Q: What does SevenNet-l3i5 (machine-learned potential) give for In2SeS [P-6m2] (remark: doubtful: it includes the strain energy of another functional's geometry)?
A: The formation energy is -0.5 eV per atom.

Q: What does DFT (PBEsol) give for Hg5S3Se2 [Cm]?
A: The mean distance from the Hg site to its 4 nearest neighbours is 2.589 Å.

Q: What does r²SCAN+rVV10 give for Ta2Se [P4/nmm]?
A: The density of states within about 0.2 eV of the Fermi level is 0.517 states/eV per atom.

Q: What does SevenNet-0 (machine-learned potential) give for AuKSeO6 [P312]?
A: The lowest optical phonon at the zone centre (negative if imaginary) is 100.1 cm⁻¹.

Q: What does DFT (PBE) give for Pb2AsTaO6 [Pmm2]?
A: The formation energy is -1.7 eV per atom.

Q: What does r²SCAN+SOC give for LaOH [Fddd] (under an applied pressure of 3 GPa)?
A: The calculated smallest direct gap is 2.714 eV.

Task: estimate the MACE-MPA-0+D3(BJ) (machine-learned potential) result for pyrochlore yttrium hafnate (under biaxial strain of -3% in the (001) plane).
Answer: volume 13 Å³ per atom

Task: estimate the MACE-MPA-0 (machine-learned potential) result for ZnCdMg2O4 [P3m1] (P3m1 configuration, 30% heteroatomic pairs).
Answer: energy relative to the P3m1 order with 40% unlike pairs 4.462 meV/atom

Task: estimate the DFT (PBEsol) result for NiCoGe2 [Pmn2_1] (+2.25% [001]/[010] shear strain).
Answer: density of states within about 0.2 eV of the Fermi level 0.372 states/eV per atom, energy relative to the unstrained cell 2.608 meV/atom and shear stress 2.879 GPa

Q: What does AM05 give for sodium hexafluoroarsenate(V) [Fm-3m]?
A: The volume is 17 Å³ per atom.

Task: estimate the DFT (PBEsol) result for Al6Cu4CoRu [P2/m] (under an applied pressure of 1.5 GPa).
Answer: volume 13 Å³ per atom

Q: What does LAK give for cubic calcium titanium oxide [Pm-3m] (remark: doubtful)?
A: The hole mass (harmonic mean over directions) is 1.179 m_e.

Q: What does LAK give for NbFeCaBaO6 [F-43m] (remark: not the ground state)?
A: The largest spin moment on one atom is 4.173 μB.

Q: What does r²SCAN+D4 give for GaCuCl4 [Cmmm]?
A: The calculated band gap is 0.4 eV.

Q: What does rSCAN give for MoSn2S6 [C2/m]?
A: The net magnetic moment is 0.2 μB per atom.

Task: estimate the HSE06@PBE result for defect chalcopyrite zinc indium telluride (under an applied pressure of 1.5 GPa).
Answer: calculated smallest direct gap 1.629 eV
Experimentally, ZnIn2Te4 (I-4) at ambient pressure has a smallest direct gap of 1.87 eV (reflectivity).